BaPbTiSnO6 in Ama2 by revPBE (remark: doubtful: it includes the strain energy of another functional's geometry) -> heat of formation -2.05 eV atom⁻¹
yttrium niobate in I4̄m2, #119 by revTPSS (remark: doubtful: it includes the strain energy of another functional's geometry) -> heat of formation -2.93 eV atom⁻¹
NiAg₉ in P6̄m2, #187 by LAK (remark: doubtful: it includes the strain energy of another functional's geometry) -> heat of formation 0.15 eV atom⁻¹
SnZr₅N₈ in R3̄m, #166 by DFT (PBEsol) (remark: doubtful: it includes the strain energy of another functional's geometry) -> heat of formation -1.32 eV atom⁻¹
TbNi₈Si₃ in C2/c, #15 by DFT (PBE) -> heat of formation -0.57 eV atom⁻¹
AlB₂N₃ in Amm2, #38 by rVV10 -> heat of formation -1.00 eV atom⁻¹
As2P5I3 in Cm by PBE+D3(BJ) -> heat of formation 0.01 eV atom⁻¹
Ba₂ZrPbO₆ in P4/mmm, #123 by WC -> heat of formation -2.66 eV atom⁻¹
Ta3Fe3S8 in R-3m by MACE-MPA-0 (machine-learned potential) -> heat of formation -0.61 eV atom⁻¹
GaIn6P7 in R3m by DFT-LDA (remark: doubtful: it includes the strain energy of another functional's geometry) -> heat of formation -0.23 eV atom⁻¹
Janus SnSSe by DFT-LDA -> heat of formation -0.40 eV atom⁻¹
AgAlB₄C₄ in P2/m, #10 by PET-MAD-S 1.6 (machine-learned potential) -> heat of formation -0.01 eV atom⁻¹